Computed values

| formula | symmetry | functional | result |
|---|---|---|---|
| ScMg8Au6 | R-3 | DFT (r2SCAN) | interband ε2 (3 eV) 9.4; interband ε2 (5 eV) 4.7 |
| rubidium mercury tin telluride RbHgSnTe3 | Cmcm | r2SCAN+rVV10 | interband ε2 (3 eV) 10; interband ε2 (5 eV) 6.6 |
| La2RhBi4 | P-4m2 | r2SCAN+rVV10 | interband ε2 (0.5 eV) 104; interband ε2 (0.75 eV) 68; interband ε2 (1 eV) 36; interband ε2 (1.25 eV) 19; interband ε2 (1.5 eV) 13; interband ε2 (2 eV) 7.2 |
| Sc2Mg2Ni3 intermetallic | R-3m | DFT (r2SCAN) | interband ε2 (0.5 eV) 50; interband ε2 (0.75 eV) 39; interband ε2 (1 eV) 46; interband ε2 (1.25 eV) 27; interband ε2 (1.5 eV) 22; interband ε2 (2 eV) 13 |
| scandium bismuth arsenide Sc4BiAs2 | Cmcm | DFT (r2SCAN) | interband ε2 (0.5 eV) 27; interband ε2 (0.75 eV) 16; interband ε2 (1 eV) 12; interband ε2 (1.25 eV) 8.3; interband ε2 (1.5 eV) 7.7; interband ε2 (2 eV) 12 |
| silver zinc fluoride Ag2Zn2F7 | Fd-3m | DFT (r2SCAN) | interband ε2 (0.5 eV) 4.5; interband ε2 (0.75 eV) 1.1; interband ε2 (1 eV) 0.19; interband ε2 (1.25 eV) 0.13; interband ε2 (1.5 eV) 0.18; interband ε2 (2 eV) 0.61 |
| Y2AuAl | P4/mmm | DFT (r2SCAN) | interband ε2 (0.5 eV) 23; interband ε2 (0.75 eV) 15; interband ε2 (1 eV) 19; interband ε2 (1.25 eV) 21; interband ε2 (1.5 eV) 19; interband ε2 (2 eV) 17 |
| ordered ZrGa0.75Al0.25 | Pmm2 | DFT (r2SCAN) | interband ε2 (0.5 eV) 30; interband ε2 (0.75 eV) 29; interband ε2 (1 eV) 26; interband ε2 (1.25 eV) 20; interband ε2 (1.5 eV) 18; interband ε2 (2 eV) 12 |
| Sc2IrAl3 intermetallic | R-3m | DFT (r2SCAN) | interband ε2 (0.5 eV) 66; interband ε2 (0.75 eV) 46; interband ε2 (1 eV) 36; interband ε2 (1.25 eV) 30; interband ε2 (1.5 eV) 22; interband ε2 (2 eV) 18 |
| barium titanium niobium oxide Ba4TiNb3O12 | Im-3m | r2SCAN+U | interband ε2 (0.5 eV) 1.1; interband ε2 (0.75 eV) 0.92; interband ε2 (1 eV) 0.62; interband ε2 (1.25 eV) 0.27; interband ε2 (1.5 eV) 0.16; interband ε2 (2 eV) 0.04 |
| ordered Hf0.5Zr2.5In | Pbam | DFT (r2SCAN) | interband ε2 (3 eV) 15; interband ε2 (5 eV) 5.3 |
| Cu4Zn2Ga3 | C2/m | DFT (r2SCAN) | interband ε2 (3 eV) 14; interband ε2 (5 eV) 5.6 |
| BaBi4O6Cl2 | I4/mmm | r2SCAN+rVV10 | interband ε2 (3 eV) 1.7; interband ε2 (5 eV) 6.4 |
| Mg3Ga8Al3 intermetallic | Immm | DFT (r2SCAN) | interband ε2 (3 eV) 15; interband ε2 (5 eV) 2.6 |
| LaMgGa3 intermetallic | I-4m2 | DFT (r2SCAN) | interband ε2 (0.5 eV) 53; interband ε2 (0.75 eV) 27; interband ε2 (1 eV) 38; interband ε2 (1.25 eV) 31; interband ε2 (1.5 eV) 27; interband ε2 (2 eV) 25 |
| PdCuZnAl intermetallic | P4mm | DFT (r2SCAN) | interband ε2 (0.5 eV) 19; interband ε2 (0.75 eV) 16; interband ε2 (1 eV) 17; interband ε2 (1.25 eV) 20; interband ε2 (1.5 eV) 16; interband ε2 (2 eV) 6.4 |